When C in an interstitial position in α-As<sub>2</sub>Te<sub>3</sub> (No. 12) is calculated with r²SCAN+rVV10 with HSE06 band edges (remark: a lower state may be missing; spin-orbit coupling matters here, and is left out; this method missed its lab check), the (0/1+) level relative to the valence band maximum is 0.60 eV and the (0/1+) level's depth below the conduction band minimum is 0.16 eV.